Simulation summary

At the hybrid DFT (HSE06) level, interstitial N in a stack of amorphous HfO$_{2}$ between TaN(001) electrodes with 4.8 extra O per nm² (N = 8.0×10¹³ cm⁻², 1.6 Å from the electrode's outermost plane at interface 1) (remark: one site in one model) shows a defect-induced gain in Bader electrons of the electrode of -1.42 and a Q$_{Bader}$(N) of -1.50 e.
At the DFT (r2SCAN) level, F on O's site in a stack of monoclinic HfO2(010) between TiN(001) electrodes with 7.5 more O per nm² (1.6 Å from the electrode's outer plane at interface 1, at a site bonded to 1 Hf + 1 Ti, 9.4×10¹³ per cm²) (remark: one site in one model) shows a defect-induced gain in Bader electrons of the electrode of 0.33, a F–Ti bond length, the shortest bond of the F atom of 1.98 angstrom and a Q$_{Bader}$(F) of -0.77 e.